{"formula": "ordered Sn0.9375Ge0.0625S2", "sg": "R-3m, rhombohedral", "xc": "r2SCANh", "enthalpy of formation [eV/atom]": -0.47}
{"formula": "NdThPd6", "sg": "P4/mmm", "xc": "r2SCAN", "B_0 [GPa]": 138}
{"formula": "lithium hafnate", "sg": "C2/c, monoclinic", "xc": "r2SCAN+rVV10", "volume [Å3/atom]": 9.8}
{"formula": "brownmillerite Sr2In2O5(211) slab", "sg": "Ima2, orthorhombic", "xc": "r2SCAN+rVV10", "remark": "from the mean of two unlike faces", "VBM depth below vacuum (semi-local functional) [eV]": 4.47, "electron affinity χ from a semilocal functional [eV]": 3.05}